DFT results

[r²SCAN] Mg2 O4 Zr1 (No. 12): root-mean-square displacement of Mg along one axis at 298 K = 0.074 angstrom, root-mean-square displacement of Zr along one axis at 298 K = 0.066 angstrom, root-mean-square displacement of O along one axis at 298 K = 0.078 angstrom
[r²SCAN] Co1 Cr2 S1 Se3 (No. 8): root-mean-square displacement of Co along one axis at 298 K = 0.102 angstrom, root-mean-square displacement of Cr along one axis at 298 K = 0.078 angstrom, root-mean-square displacement of Se along one axis at 298 K = 0.078 angstrom, root-mean-square displacement of S along one axis at 298 K = 0.080 angstrom
[r²SCAN] Ba3MgSb2O9 (P-3m1): root-mean-square displacement of Ba along one axis at 298 K = 0.071 angstrom, root-mean-square displacement of Mg along one axis at 298 K = 0.073 angstrom, root-mean-square displacement of Sb along one axis at 298 K = 0.051 angstrom, root-mean-square displacement of O along one axis at 298 K = 0.084 angstrom
[r²SCAN+U] Mn2 O5 V1 (No. 15): root-mean-square displacement of Mn along one axis at 298 K = 0.083 angstrom, root-mean-square displacement of V along one axis at 298 K = 0.068 angstrom, root-mean-square displacement of O along one axis at 298 K = 0.098 angstrom
[r²SCAN+U] Sr2MnUO6 (P21/c): root-mean-square displacement of Sr along one axis at 298 K = 0.090 angstrom, root-mean-square displacement of Mn along one axis at 298 K = 0.076 angstrom, root-mean-square displacement of U along one axis at 298 K = 0.061 angstrom, root-mean-square displacement of O along one axis at 298 K = 0.098 angstrom
[r²SCAN] Ca2 Cu3 O5 (No. 65): root-mean-square displacement of Ca along one axis at 298 K = 0.082 angstrom, root-mean-square displacement of Cu along one axis at 298 K = 0.076 angstrom, root-mean-square displacement of O along one axis at 298 K = 0.092 angstrom
[r²SCAN+U] Mn3(AsO4)2 (P21/c): root-mean-square displacement of Mn along one axis at 298 K = 0.102 angstrom, root-mean-square displacement of As along one axis at 298 K = 0.078 angstrom, root-mean-square displacement of O along one axis at 298 K = 0.106 angstrom
[r²SCAN] gamma0-lithium magnesium orthosilicate: root-mean-square displacement of Li along one axis at 298 K = 0.105 angstrom, root-mean-square displacement of Mg along one axis at 298 K = 0.080 angstrom, root-mean-square displacement of Si along one axis at 298 K = 0.066 angstrom, root-mean-square displacement of O along one axis at 298 K = 0.083 angstrom